Calculated properties

Compound  Space group  Theory  Remark  Energy of mixing from Ga6NP3As2 and Al6NP3As2 in the Pm structure [meV/atom]
Al3Ga3NP3As2  Pm  WC  doubtful: it includes the strain energy of another functional's geometry  12.50